Computed values

ordered Sn$_{0.5}$Ge$_{0.5}$O$_{2}$ [Pnc2, no. 30], +3% biaxial strain in the (001) plane, other dimensions held
functional: PET-MAD-S 1.6+D3(BJ) (machine-learned potential)
strain-induced change in total energy: 29.46 meV/atom
half-trace of the in-plane stress tensor (compression negative): 14.09 GPa

Ga5P2As2Sb [Cm], +2% biaxial strain in the (001) plane
functional: GFN1-xTB (tight binding)
strain-induced change in total energy: 6.051 meV/atom
half-trace of the in-plane stress tensor (compression negative): 1.957 GPa

KInClBr [P4mm, no. 99], +2% biaxial strain in the (100) plane
functional: PBEsol
strain-induced change in total energy: 2.698 meV/atom
half-trace of the in-plane stress tensor (compression negative): 0.947 GPa

InGa2N3 [Cm], +2% biaxial strain in the (100) plane
functional: PET-OMAD-S+D3(BJ) (machine-learned potential)
strain-induced change in total energy: 10.68 meV/atom
half-trace of the in-plane stress tensor (compression negative): 6.646 GPa

CdHgAsBr [R3m, no. 160], -3.6% uniaxial strain along [0001], other dimensions held
functional: PBE
strain-induced change in total energy: 6.510 meV/atom
uniaxial stress (tension positive): -1.719 GPa

Mo$_{3}$Ru$_{6}$Co [P3m1, no. 156], -2.25% biaxial strain in the (0001) plane
functional: PET-OMat-S (machine-learned potential)
strain-induced change in total energy: 23.62 meV/atom
half-trace of the in-plane stress tensor (compression negative): -12.59 GPa

ordered PbZr$_{0.5}$Ti$_{0.5}$O$_{3}$ [P4mm, no. 99], +0.8% uniaxial strain along [100]
functional: PBEsol
strain-induced change in total energy: 0.455 meV/atom
uniaxial stress (tension positive): 1.472 GPa

La$_{2}$Y$_{2}$Lu$_{2}$O$_{9}$ [P3m1, no. 156], +2.4% uniaxial strain along [0001], other dimensions held
functional: MACE-MPA-0 (machine-learned potential)
strain-induced change in total energy: 4.146 meV/atom
uniaxial stress (tension positive): 3.804 GPa

ordered Si$_{0.5}$Ge$_{0.5}$ [Pmma, no. 51], -1% biaxial strain in the (010) plane
functional: Tersoff (force field)
strain-induced change in total energy: 2.605 meV/atom
half-trace of the in-plane stress tensor (compression negative): -1.991 GPa

ordered ScIn$_{0.5}$Ga$_{0.5}$O$_{3}$ [R3, no. 146], +1.5% shear strain between [0001] and [11-20]
functional: MACE-MPA-0 (machine-learned potential)
strain-induced change in total energy: 0.572 meV/atom
shear component of the stress tensor: 1.039 GPa

LiCo$_{6}$P$_{4}$ [P$\bar{6}$m2, no. 187], -3% biaxial strain in the (11-20) plane
functional: PET-OMAD-S (machine-learned potential)
strain-induced change in total energy: 24.03 meV/atom
half-trace of the in-plane stress tensor (compression negative): -12.33 GPa

In$_{3}$GaN$_{3}$As [Amm2, no. 38], +4.5% shear strain between [001] and [100]
functional: GFN1-xTB (tight binding)
strain-induced change in total energy: 2.389 meV/atom
shear component of the stress tensor: 0.983 GPa

ordered Hf$_{0.25}$Zr$_{0.5}$Ti$_{0.25}$O$_{2}$ [C222, no. 21], +1.6% uniaxial strain along [001], other dimensions held
functional: PET-OMat-S (machine-learned potential)
strain-induced change in total energy: 2.885 meV/atom
uniaxial stress (tension positive): 4.114 GPa

Hf2Zr3TaN6 [P3m1], -1.5% biaxial strain in the (0001) plane
functional: SevenNet-l3i5 (machine-learned potential)
strain-induced change in total energy: 8.603 meV/atom
half-trace of the in-plane stress tensor (compression negative): -8.024 GPa

PbCdSeTe [R3m], +1.5% uniaxial strain along [11-20]
functional: SevenNet-0 (machine-learned potential)
strain-induced change in total energy: 0.644 meV/atom
uniaxial stress (tension positive): 0.468 GPa

tetragonal ZrO$_{2}$, -4.5% biaxial strain in the (100) plane
functional: PBE
strain-induced change in total energy: 44.27 meV/atom
half-trace of the in-plane stress tensor (compression negative): -14.54 GPa

Y$_{2}$Sc$_{2}$Al$_{3}$N$_{7}$ [R$\bar{3}$m, no. 166], +3.6% shear strain between [1-100] and [0001]
functional: PET-MAD-S 1.6 (machine-learned potential)
strain-induced change in total energy: 6.183 meV/atom
shear component of the stress tensor: 5.046 GPa

NaAg3Li4S4 [P-43m], -1% biaxial strain in the (001) plane
functional: PBE
strain-induced change in total energy: 0.998 meV/atom
half-trace of the in-plane stress tensor (compression negative): -0.779 GPa

Ga$_{5}$AlAs$_{6}$ [C222, no. 21], +1% biaxial strain in the (001) plane
functional: GFN1-xTB (tight binding)
strain-induced change in total energy: 1.131 meV/atom
half-trace of the in-plane stress tensor (compression negative): 0.767 GPa

ordered Ta$_{0.5}$Nb$_{0.5}$As$_{0.25}$P$_{0.75}$ [C2, no. 5], +1% uniaxial strain along [100]
functional: r2SCAN
strain-induced change in total energy: 1.840 meV/atom
uniaxial stress (tension positive): 3.702 GPa

ordered Sc$_{1.5}$Al$_{1.5}$YN$_{4}$ [Cm, no. 8], -2.4% biaxial strain in the (010) plane, other dimensions held
functional: PET-OMat-S+D3(BJ) (machine-learned potential)
strain-induced change in total energy: 17.90 meV/atom
half-trace of the in-plane stress tensor (compression negative): -11.62 GPa

wurtzite-derived ZnSiN$_{2}$, -1% biaxial strain in the (010) plane
functional: PBE
strain-induced change in total energy: 2.675 meV/atom
half-trace of the in-plane stress tensor (compression negative): -3.954 GPa

AgInBi [Imm2, no. 44], +2% uniaxial strain along [010]
functional: PBE+D3(BJ)
remark: doubtful
strain-induced change in total energy: 0.855 meV/atom

zinc blende ZnS [F$\bar{4}$3m, no. 216], +3% biaxial strain in the (001) plane
functional: PBE
strain-induced change in total energy: 9.569 meV/atom
half-trace of the in-plane stress tensor (compression negative): 2.444 GPa

ordered Cd$_{0.5}$Hg$_{0.5}$Se$_{0.5}$Te$_{0.5}$ [R3m, no. 160], +3% biaxial strain in the (0001) plane
functional: PBE
strain-induced change in total energy: 12.34 meV/atom
half-trace of the in-plane stress tensor (compression negative): 1.991 GPa

Cs6NiCdO2 [P-6m2], -1% biaxial strain in the (10-10) plane
functional: PBE
remark: doubtful
strain-induced change in total energy: 0.494 meV/atom

GaAlN2 [P3m1], -2.4% biaxial strain in the (0001) plane, other dimensions held
functional: r2SCAN
strain-induced change in total energy: 22.90 meV/atom
half-trace of the in-plane stress tensor (compression negative): -14.23 GPa

Al5GaN6 [P31m], -4.5% uniaxial strain along [0001]
functional: LDA
strain-induced change in total energy: 21.36 meV/atom
uniaxial stress (tension positive): -13.81 GPa

Hf$_{4}$CN$_{3}$ [Cmmm, no. 65], +1% biaxial strain in the (100) plane
functional: PET-OMAD-S (machine-learned potential)
strain-induced change in total energy: 3.637 meV/atom
half-trace of the in-plane stress tensor (compression negative): 4.931 GPa

AlTaO$_{4}$ [C2/m, no. 12], -2.4% biaxial strain in the (001) plane
functional: PET-OMAD-S (machine-learned potential)
strain-induced change in total energy: 17.57 meV/atom
half-trace of the in-plane stress tensor (compression negative): -10.27 GPa

ordered In$_{0.5}$Ga$_{1.5}$O$_{3}$ [R3, no. 146], -0.75% uniaxial strain along [0001]
functional: PET-OMAD-S (machine-learned potential)
strain-induced change in total energy: 0.386 meV/atom
uniaxial stress (tension positive): -1.594 GPa

GeSi2O6 [C222], +0.8% uniaxial strain along [100]
functional: MACE-MPA-0 (machine-learned potential)
strain-induced change in total energy: 0.374 meV/atom
uniaxial stress (tension positive): 1.016 GPa